| formula | space group | system | method | remark | result |
|---|---|---|---|---|---|
| 2-atom Mn cluster supported on α-cristobalite SiO2(101) with a single-silanol density of 4.9 nm⁻² | - | before reaction with the surface | GGA-PBEsol | the same calculation in r2SCAN+rVV10 missed its lab check; the heaped form may be barely stable, or a saddle; its magnetic state differs between methods | energy of the heaped or upright form less the flat-lying form 0.20 eV |
| amorphous In-Ga-Zn oxide (In:Ga:Zn = 1:3:6) | - | Ga atom (neighbours O at 1.82, 1.82 and 1.86 Å; nearest metal Ga at 2.63 Å; 2.13 Å from the defect) at an O vacancy (charge +1; the missing O was bonded to 2 Ga and 1 Zn; nearest metals Ga at 1.1 Å, Ga at 2.1 Å, Zn at 2.4 Å, Zn at 3.1 Å and Zn at 3.6 Å) | r²SCAN | not checked against measurements; a learned potential made the glass; this method's Ga and In couplings were 30 to 70% too small in two measured radicals; the isotropic part lacks core polarization; this form is never the stable one in HSE06 | a_iso for ⁶⁹Ga 693 MHz; gallium-69 principal hyperfine value of least magnitude 629 MHz; ⁶⁹Ga hyperfine principal value (intermediate in magnitude) 634 MHz; ⁶⁹Ga hyperfine principal value (largest in magnitude) 816 MHz |
| amorphous InGaZnO4 | - | Ga atom (bonded to 4 O; 3.77 Å from the defect) at interstitial H (charge +1; as a hydroxyl; nearest metals Ga at 2.5 Å, Zn at 2.5 Å, Zn at 2.7 Å, Ga at 2.7 Å and Ga at 2.8 Å) | r²SCAN | not checked against measurements; a learned potential made the glass; includes a lasting rearrangement of the glass; without the cell's charged background, about 0.2 eV higher per unit of positive charge; with the core hole its sign may differ | initial-state ΔBE(Ga 1s) vs. the Ga mean in the defect-free film 0.09 eV; initial-state Ga 1s core-level shift (CLS) from the same atom's binding energy in the pristine structure 0.10 eV |
| hexagonal La2O3 | P-3m1, #164 | La-vacancy-assisted migration of La-site Sn, path: the lowest for long-range travel within one plane, charge -2 | HSE | a rival form or path lies close; depends on the cell's size; not checked against measurements | minimum eigenvalue of ΔP_ij = P_ij(saddle) − ⟨P_ij(ground state)⟩, averaged over orientations, P being the elastic dipole tensor (positive for expansion) 2.7 eV; intermediate principal component of the activation elastic dipole, saddle point minus orientation-averaged ground state (positive if it expands the crystal) 12.1 eV; highest principal value of the activation elastic dipole tensor (saddle point minus orientation-averaged ground state, positive for expansion) 19.5 eV |
| amorphous HfO2 film surface with an areal OH density of 6.7/nm² | - | reaction [C4H10O3P]H* + Ru(EtCp)2 → [C4H10O3P]Ru(EtCp)* + EtCpH (Ru(EtCp)2 = bis(ethylcyclopentadienyl)ruthenium) at a full inhibitor layer of butylphosphonic acid (bound by BuPO3H2 + OH* → PC4H10O3* + H2O; 3.3 per nm²), surface cell area 1.19 nm², p = 10 Pa | transition-state theory on ωB97M-V//r2SCAN+rVV10 | not checked against measurements; from a constrained structure, not a true saddle; one patch of a glass that a learned potential made; with estimated vibrations | log10(r_net / s⁻¹) per site at 150 °C, competing reactions neglected -26.9; log10(r_net / s⁻¹) per site at 250 °C, competing reactions neglected -22.2; log10(r_net / s⁻¹) per site at 350 °C, competing reactions neglected -18.9 |
| thermal ALD of Ru on Ru(0001) from Ru(Me-amd)2(CO)2, then Si2H6 | - | doses: 10 Pa for 2 s then 100 Pa for 10 s, with 5 s purges, Me-amd: N,N'-dimethylacetamidinate | a mean-field microkinetic model on r2SCAN+rVV10//rev-vdW-DF2 (worse than guessing on published processes) | this model missed its lab check; the model has no sink for the precursor's carbon, so any that stays limits growth; no growth of Ru, with solid SiC favoured; that may be false, as this functional puts deposition too far uphill | net number of Ru atoms deposited per unit area per cycle at 200 °C 0.00 atoms/nm²; net number of Ru atoms deposited per unit area per cycle at 300 °C 0.00 atoms/nm²; net number of Ru atoms deposited per unit area per cycle at 400 °C 0.00 atoms/nm² |
| aqueous [As(C6H4O2)(OH)] | - | trigonal pyramidal, singlet, ligand bound by 2 phenolic O; ligand, in any protonation state: catecholate | B3LYP-D4/C-PCM with no outer waters | - | bond length from As to the ligand's phenolic O 1.852 Å; As–O distance to the hydroxido ligand 1.810 angstrom |
| the gas-phase dissociative ionization e⁻ + NHtBu → (CH3)2CNH⁺ + CH3 + 2 e⁻ | - | parent molecule: tert-butylaminyl radical | r2SCAN-D4//ωB97X-D3(BJ) | not checked against measurements | 0 K thermochemical limit for the reaction 9.34 eV |
| formation of cyclo[CCCH2CH2CH(O)CHCH2CH2]* and H* from cyclo[CCH2CH2CHCH(O)CH2CH2CH]* on the Ir(211) facet | - | - | optB88-vdW//rev-vdW-DF2 | the same calculation in rev-vdW-DF2 missed its lab check | reaction barrier measured from the adsorbed reactant 0.38 eV |
| Al(NMe2)3 adsorbed on amorphous Al2O3 with 7.2 OH per nm² | - | coverage 0.90 per nm², reacted: AlC6H19N3 (with H from the surface, on Al and O) | RPBE-D3//r2SCAN+rVV10 | not checked against measurements; one small patch, and a learned potential made the glass; counts from the monomer, though the vapour can be largely dimers; the surface is metastable, as it has a lower form; other products may be lower | energy change on reactive adsorption of the gas-phase molecule (negative if exothermic) -3.09 eV |
| Si(100)-(2×1), with one H on each dimer atom | - | reaction Ru(PhEt)(Et-chd) → Ru(PhEt)* + Et-chd (Ru(PhEt)(Et-chd) = (1-ethyl-1,4-cyclohexadiene)(ethylbenzene)ruthenium), 1.18 nm² cell | rev-vdW-DF2//r2SCAN+rVV10 | r2SCAN+rVV10 missed its lab check on barriers; a lower path may exist; from a constrained structure, not a true saddle | E_TS − E_IS, with the adsorbed state as initial state (IS) 0.47 eV; transition-state energy relative to the separated reactants -0.15 eV |
| gas-phase dissociative electron attachment e⁻ + Se(SiMe3)Cl → SeCl⁻ + SiMe3 | - | - | PBE0-D3(BJ)//ωB97X-D3(BJ) | not checked against measurements | 0 K thermochemical limit for the reaction 0.96 eV |
| gaseous Ta(NEt2)2 | - | name: bis(diethylamido)tantalum | ωB97M-V//ωB97X-D3(BJ) | a ground state's spin is unsure | Ta 5d character of the added electron's orbital in the geometry-optimised anion 91 %; fraction of the excess-electron orbital not spanned by the occupied free-atom shells at the anion equilibrium geometry 4 %; RMS radius of the excess-electron orbital in the relaxed anion 1.6 angstrom |
| Al single atom on pristine 2D hexagonal bilayer SiO2, free-standing | - | - | RPBE on r2SCAN+rVV10 geometries | the same calculation in r2SCAN+rVV10 missed its lab check | E_sheet + E_free atom − E_sheet+atom at the most stable site -0.10 eV; ΔE_TS for atom permeation, referenced to the gas-phase atom 1.65 eV |
| bare tungsten(110) | - | reaction Zr(NMe2)4 → Zr(NMe2)3* + NMe2* (Zr(NMe2)4 = tetrakis(dimethylamido)zirconium) at a full inhibitor layer of bis(dimethylamino)dimethylsilane (bound by SiMe2(NMe2)2 → SiC4H12N* + C2H6N*; 1.3 per nm²), surface cell area 1.48 nm² | optB88-vdW//r2SCAN+rVV10 | not checked against measurements; the inhibitors move aside, over an unknown barrier | transition-state energy relative to the separated reactants 1.07 eV; E_TS − E_IS, with the adsorbed state as initial state (IS) 2.04 eV; shift of the transition-state energy by the inhibitor, inhibited less uninhibited surface, each at its best site 4.19 eV |
| the reaction cyclo[C(CH)CHCHCHCHCH]* → cyclo[C(C)CHCHCHCHCH]* + H* on Mo(110) | - | - | rev-vdW-DF2 | this method missed its lab check | reaction barrier measured from the adsorbed reactant 0.58 eV |